TiSi2 in Cmcm, solute Al atoms, rich limits from the elemental reference phases or the onset of spontaneous vacancy formation, neglecting secondary compound phases | optB86b-vdW on r²SCAN geometries (remark: the same calculation in r2SCAN missed its lab check) | equilibrium activation energy for diffusion by the Si vacancy mechanism, relative to its most stable site (Ti-rich limit): 0.71 eV | activation energy for Si-vacancy-mediated diffusion at equilibrium under Si-rich conditions, referenced to the most stable site: 1.56 eV
dimerized Si(100) (2×1) with a monolayer of F, one on each dimer atom, Sn atom (bonded to 4 N) of intact adsorbed Sn(NMe2)4, adsorbed at a surface density of 0.85 × 10¹⁴ per cm² | HSE06 ΔSCF on r²SCAN+rVV10 geometries (remark: its lab check passed, but had no case like this; its calibration, in a metal, may not carry over; at best metastable, as a reacted form is lower; less sure, as electrons probably drifted into a level that the hole pulls down) | Sn 3d5/2 binding energy (referenced to the vacuum level of the adsorbate-free surface, calibrated to one measured line): 492.99 eV
hydrogen-terminated germanium (110) with one Ge-H bond per top-layer atom, etch step (*Ge)(*GeH)GeF2 + HF(g) + HF(g) → (*GeH)GeF3 + *GeH + HF(g) (HF breaking the Ge-Ge back bond, with a second HF as the proton's relay; once the site has reacted with 1 HF), periodic slab with a lateral area of 1.36 nm² | r²SCAN+rVV10 (remark: not checked against measurements) | total binding energy of the two coadsorbed reactants relative to the free molecules and surface (negative if bound): -0.95 eV | ΔE_rxn with reactants and products at infinite separation: -0.56 eV | reaction energy ΔEr (free reactants to adsorbed products, desorption excluded): -0.93 eV | desorption energy of the gas-phase product: 0.38 eV
IrCl3 + CH4 → IrH(CH3)Cl3 (gas phase, oxidative addition) | PBE0-D3(BJ)//ωB97X-D3(BJ) (remark: the same calculation in ωB97M-V missed its lab check on transition metals' reaction enthalpies; a species has a lower, rearranged form; strong spin-orbit coupling is left out) | ΔrH(298 K): 6.5 kJ mol⁻¹